the solution reaction HCl + Ta(O)(OH)2(OTa(O)(OH)2) → Ta(O)Cl(OH)2 + Ta(O)(OH)3 (solvent: water) (1 molar in pure water, molecules treated as undissociated, explicit solvent omitted) was studied in LC-ωPBE-D3(BJ)/SMD//B3LYP-D4 (remark: checked against only a few measurements), where its ΔrG(25 °C) equals -6.6 kJ mol⁻¹.
The negative Frank partial dislocation in C (carbon) (Fd-3m, #227) (Burgers vector 1/3⟨111⟩, line along ⟨110⟩, fault plane (111), core structure: 5/7 ring, with every atom fourfold, dipole array with cores 11 Å apart) was studied in r2SCAN meta-GGA (remark: not checked against measurements), where its Ec at r0 = b equals 2.808 eV/Å, its E_core + Eel + ESF per unit length of dislocation equals 3.874 eV/Å, its prelogarithmic energy factor equals 1.253 eV/Å and its volume change per unit length of dislocation equals 1.9 Å³/Å.
A Zn atom (bonded to 5 O; 2.93 Å from the defect) at interstitial H (charge +1; as a hydroxyl; nearest metals Ga at 2.5 Å, Ga at 2.6 Å, Ga at 2.7 Å, In at 2.8 Å and Zn at 2.8 Å) in amorphous InGaZnO4 quenched at 270 K/ps was studied in r2SCAN meta-GGA (remark: not checked against measurements; a learned potential made the glass; without the cell's charged background, about 0.2 eV higher per unit of positive charge; with the core hole its sign may differ), where its initial-state zinc 1s core-electron binding energy minus its mean value in the film without defects equals -0.15 eV and its initial-state Zn 1s core-level binding energy shift relative to the same atom in the defect-free structure equals 0.02 eV.
RuH2(PF3) adsorbed on the Al-terminated RuAl(100) surface precovered with 7.4 Al atoms/nm² (simulation cell of 1.07 nm² in the surface plane) was studied in rev-vdW-DF2, where its q_Bader(ads) equals -3.09 e, its work function shift upon adsorption equals 0.74 eV and its highest-frequency harmonic mode of the adsorbate equals 1602 cm⁻¹.
an isolated pair of neutral Si and Rb atoms (lowest electronic state found, relative to the separate atoms) was studied in scalar-relativistic MP2 (remark: not checked against measurements), where its E_int at R = 1.3 Å equals 36.15 eV, its E_int at R = 1.4 Å equals 24.75 eV, its E_int at R = 1.5 Å equals 17.09 eV, its E_int at R = 1.6 Å equals 11.93 eV, its E_int at R = 1.8 Å equals 5.982 eV and its E_int at R = 2 Å equals 3.044 eV.
Within DD-PBE0 on HSE06 geometries, chromium replacing silicon (CrSi) in 4H-carborundum (4H polytype, charge +1, spin 1/2, on the hexagonal site of Si, about C1 symmetry, nucleus: Si with 4 C at 1.87 to 1.91 Å, 3.1 Å from the atom with the most spin, the lower in isotropic coupling's size of 2 such) (remark: the isotropic part lacks core polarization) is found to have a ²⁹Si a_iso of -11.1 MHz and an anisotropic part b of the silicon-29 hyperfine interaction (where A∥ = a + 2b) of -1.04 MHz.
Within PBE0-D3(BJ)//ωB97X-D3(BJ), the gas-phase dissociative ionization e⁻ + TaFCl2 → TaFCl + Cl⁺ + 2 e⁻ (remark: not checked against measurements; a ground state's spin is unsure) is found to have a reaction threshold energy from thermochemistry at 0 K of 17.77 eV.
Within r2SCAN+rVV10 on rev-vdW-DF2 geometries, an ordered monolayer of the thiol C7H8S (R-SH → RS* + ½ H2, R = benzyl) on adsorbate-free Cu(111) surface (3.64 molecules/nm², 1 per cell) (remark: this kind of calculation missed its lab check; without the metal adatoms that real thiolates bind; such changes were mostly too negative) is found to have a Φ_coated − Φ_uncoated of -1.15 eV.
Nitrogen replacing oxygen (NO) in rutile tin(IV) oxide (charge +1, spin 1, about Cs symmetry, nucleus: Sn with 6 O at 2.05 to 2.11 Å, 4.96 Å from the atom with the most spin, mean of 2 alike) was studied in HSE06 hybrid DFT (remark: this charge is never the stable one; the isotropic part lacks core polarization), where its a_iso(¹¹⁹Sn) equals 15.0 MHz and its ¹¹⁹Sn dipolar hyperfine coupling T (A∥ = a_iso + 2T) equals -0.82 MHz.
H migration by the interstitial mechanism in IrAl (Pm-3m) (no tunneling) was studied in r2SCAN+rVV10 + harmonic transition-state theory on rescaled r2SCAN geometries and vibrations (remark: not checked against measurements; the real crystal is probably full of vacancies, unlike this ideal one; most of the impurity would be trapped at vacancies, so a measured diffusivity would be lower), where its log₁₀[D(100 °C)/(m² s⁻¹)] equals -14.9, its log₁₀[D(400 °C)/(m² s⁻¹)] equals -11.0, its log₁₀[D(800 °C)/(m² s⁻¹)] equals -9.2, its diffusion activation energy Q (from the slope of the Arrhenius plot at 400 °C) equals 0.65 eV and its base-10 logarithm of the Arrhenius prefactor for diffusion in m²/s at 400 °C equals -6.2.
Within ωB97M-V//r2SCAN+rVV10, the reaction Ga(Me2amd)2* + F* → Ga vacancy + GaF(Me2amd)2(g) (Me2amd = N,N'-dimethylacetamidinate) at a top Ga atom (originally bonded to 5 F) on 5-fold site on the GaF3(01-12) surface (lateral cell area of 2.01 nm²) (remark: not checked against measurements; a state may be metastable) is found to have an energy required for desorption of the etch product of 5.01 eV.
Within PBE0-D3(BJ)//ωB97X-D3(BJ), the gas-phase ion-pair formation e⁻ + InMe(NEtMe) → InMe⁻ + NEtMe⁺ (rearranged) + e⁻ (remark: not checked against measurements) is found to have a reaction threshold energy from thermochemistry at 0 K of 6.08 eV.
The reaction O-H* + AlMe2Cl → O-AlMeCl* + CH4 (first ligand exchange) on amorphous Ta2O5 with 4.7 OH per nm² (1.27 nm² cell) was studied in HSE06-D3(BJ)//r2SCAN+rVV10 (remark: r2SCAN+rVV10 missed its lab check on barriers; one patch of a glass that a learned potential made), where its transition state energy with respect to the isolated reactants equals -1.62 eV and its Ea,rev (from adsorbed products) equals 0.70 eV.
Within dielectric-dependent range-separated hybrid r2SCAN, an adatom of C on free-standing monolayer phosphorene is found to have a preferred charge state when the Fermi level lies at the middle of the band gap of 0.00 e, a maximum stable defect charge q_max of 1 e and a most negative stable charge state of -1 e.
dissociative electron capture by gaseous BCl(OH2) to form atomic chlorine and B(OH2)⁻ (a loose cluster of fragments) was studied in r2SCAN-D4//ωB97X-D3(BJ) (remark: not checked against measurements), where its reaction threshold energy from thermochemistry at 0 K equals -0.62 eV.
Within PBE0-D3(BJ)//ωB97X-D3(BJ), gaseous TiCl(OH)2 (name: chlorodihydroxotitanium) (remark: not checked against measurements; a ground state's spin is unsure) is found to have an adiabatic electron affinity (AEA) of 0.66 eV and an anion vertical detachment energy of 1.25 eV.
Within ωB97X-D3(BJ), gaseous SnMe3(NEt2)⁻ (doublet, anion of: (diethylamido)trimethyltin) (remark: the ion is at best metastable) is found to have a distance from the Sn centre to the nearest ligand C atom of 2.186 Å, a longest center-to-ligand Sn–C distance of 2.285 Å, a tin–nitrogen distance of 2.266 Å, a smallest ∠(C–Sn–C) of 94 degrees, a θ_max(C–Sn–C) of 99 degrees and a min ∠C-Sn-N of 92 degrees.
A Zn atom (bonded to 4 O; 2.60 Å from the defect) at interstitial H (charge +1; as a hydroxyl; nearest metals Zn at 2.4 Å, Zn at 2.6 Å, Zn at 2.6 Å, Zn at 3.0 Å and Ga at 3.0 Å) in amorphous gallium zinc oxide with an atomic Ga:Zn ratio of 1:5 was studied in HSE06 on r2SCAN geometries (remark: such values missed their lab check; a learned potential made the glass), where its ⁶⁷Zn quadrupolar coupling constant C_Q equals -24.9 MHz.
Within r2SCAN meta-GGA, the 12 O atoms (those within 4 Å of the defect) at an O vacancy holding one H (charge -1; as H on metal; the missing O was bonded to 4 Zn; nearest metals Zn at 1.8 Å, Zn at 1.9 Å, Zn at 2.1 Å, Zn at 2.7 Å and Zn at 3.1 Å) in amorphous In-Zn oxide (In:Zn = 1:5) (remark: not checked against measurements; a learned potential made the glass; it may ionize in a larger cell; metals trap two of the electrons, and in HSE06 such forms are almost never as stable as charge +1; without the cell's charged background, about 0.2 eV higher per unit of positive charge) is found to have an average initial-state O 1s core-level binding energy shift relative to the same atoms in the defect-free structure of -0.05 eV.
An O atom (bonded to 3 In; 3.34 Å from the defect) at an O vacancy holding two H (charge 0; as two H on metals; the missing O was bonded to 2 In and 2 Zn; nearest metals Zn at 1.9 Å, In at 2.2 Å, Zn at 2.5 Å, In at 2.5 Å and Zn at 3.0 Å) in In-Ga-Zn oxide (amorphous, 3:1:1 metal atomic ratio) was studied in LAK on r2SCAN geometries (remark: such values missed their lab check; a learned potential made the glass), where its C_Q (e²qQ/h) of ¹⁷O equals 5.70 MHz.
a single Ru adatom on a pseudomorphic two-layer Cu film on Ru(0001) was studied in RPBE (remark: not checked against measurements; the adatom is metastable, as it's lower once it enters or rearranges the surface; the added element's arrangement is assumed), where its minimum activation energy for surface diffusion by hopping equals 0.085 eV and its barrier for replacement of a surface-layer atom by the adatom (exchange process) equals 0.353 eV.
Within r2SCAN+rVV10, the etch step HBr(g) → Br (on 1 Ga) + H (on 1 As) (HBr splitting its H-Br bond, starting over Ga and As) on bare GaAs(110) slab (periodic slab with a lateral area of 1.35 nm²) (remark: not checked against measurements) is found to have a reactant adsorption energy (negative if bound) of -0.39 eV, a ΔE_rxn from isolated reactants to product of -1.24 eV and an energy of the same dissociation (from the separated reactants to its lowest product found, which may be bonded otherwise than in the equation) of -1.45 eV.
Within DFT (PBEsol), the band of the rock of NH2 bonded to Si (9 modes per cell) on β-Si3N4(0001) covered with NH2 (6.0 nm⁻²) and NH (6.0 nm⁻²) (lateral cell size 1.5 nm²) (remark: not checked against measurements) is found to have an integrated IR absorption intensity per cell, polarised along the surface normal of 0.0 km/mol.
Within r2SCAN+rVV10, NbCl5 adsorbed on bare Ir(111) (coverage 0.98 per nm², intact) is found to have a shortest bond from adsorbate Nb to surface Ir of 2.48 Å, a shortest bond from adsorbate Cl to surface Ir of 2.39 Å and a largest Nb-Cl bond length change, adsorbed minus free molecule of 0.309 Å.
Within ωB97M-V/SMD//B3LYP-D4, the aqueous cleavage of the Si-O bond of SiF3-OAs(OH)2 (a cluster model of arsenic-doped oxide) by water (3 further explicit waters, in pure water, associative path) (remark: this method missed its lab check) is found to have an electronic energy of the reactant complex relative to the isolated reactants of -33.5 kJ mol⁻¹, an electronic energy of TS1 (Si–O bond formation) relative to the isolated reactants of -31.4 kJ mol⁻¹, an Eel(INT1, adduct) − Eel(separated reactants) of -47.6 kJ mol⁻¹, an electronic energy of the second transition state (hydrogen transfer) with respect to the isolated reactants of -36.1 kJ mol⁻¹, a relative electronic energy of the second intermediate (adduct, separated reactants set to zero) of -55.1 kJ mol⁻¹ and a relative electronic energy of TS3 (H transfer, separated reactants set to zero) of -33.2 kJ mol⁻¹.
H2SO4 attack on an In(OH)2(H2O)-OIn(OH)2(H2O) cluster representing In2O3 with In–O bond rupture in aqueous medium (3 extra explicit H2O, [preassociated etchant] = 1 M, via initial coordination of the entering group to the metal) was studied in ωB97M-V/C-PCM//B3LYP-D4 (remark: this method missed its lab check; includes the metal's uptake of water; the metal may hold too few waters; forms with a further bridge, which can be much lower, were left out), where its Gibbs free energy of the product complex relative to the separated reactants at 25 °C equals -129.1 kJ mol⁻¹.
Within PBEsol ΔSCF on r2SCAN+rVV10 geometries, a Cl atom (bonded to 3 Rh of the surface) of the adsorbed product of the step MoO2Cl2 → MoO2Cl* + Cl* on bare Rh(111) slab (adsorbate coverage of 1.01 per nm²) (remark: its lab check passed, but had no case like this; the product may have lower forms) is found to have an EB(Cl 2p3/2) (EF = 0, calibrated to one experimental line) of 198.65 eV.
an originally pristine α-quartz SiO2(0001) siloxane surface that has adsorbed 7.0 HF per square nanometer (lateral cell area of 1.44 nm²) was studied in r2SCAN+rVV10 (remark: a rebuilt layer, which a real surface needn't reach), where its total number of ruptured back bonds in the cell equals 24.
Within HSE06 on r2SCAN geometries, an H atom (neighbours Ga at 1.69 Å (which has 3 O), Zn at 1.73 Å (2 O); nearest O at 2.72 and 2.74 Å) at an O vacancy holding one H (charge 0; as H on metal; the missing O was bonded to 1 Ga and 3 Zn; nearest metals Zn at 1.8 Å, Ga at 1.9 Å, Zn at 2.2 Å, Zn at 2.7 Å and Zn at 3.5 Å) in amorphous In-Ga-Zn oxide (In:Ga:Zn = 1:3:6) (remark: a learned potential made the glass; it may ionize in a larger cell; this form is never the stable one in HSE06) is found to have a s-orbital spin population in the atom's PAW sphere of 0.015 electrons.
Within transition-state theory on r2SCAN+rVV10, tetrakis(dimethylamido)hafnium adsorbed on a full inhibitor layer of (dimethylamino)trimethylsilane (bound by SiMe3(NMe2) → SiC5H14N* + ½ H2; 2.0 per nm²) on Co(0001) (clean surface) (1.47 nm² surface unit cell, gas-phase pressure of 10 Pa) (remark: not checked against measurements; with estimated vibrations) is found to have a log10(equilibrium coverage) of the molecularly adsorbed species at 250 °C, as a fraction of sites and with reactions neglected of -7.7.
Carbon replacing silicon (CSi) in ScSi (scandium monosilicide) (Cmcm, #63) was studied in PBEsol + defect scattering theory (remark: not checked against measurements), where its isotropic average of the dilute-limit defect resistivity per at.% equals 9.47 μΩ cm per at.%.
An In atom (bonded to 6 O at 2.14 to 2.28 Å) in amorphous indium gallium oxide with an atomic In:Ga ratio of 3:1 (defect-free quenched configuration #3) was studied in r2SCAN with semicore states (remark: such values missed their lab check, which had only other elements; a learned potential made the glass), where its ¹¹⁵In NMR quadrupolar coupling parameter C_Q equals 224 MHz.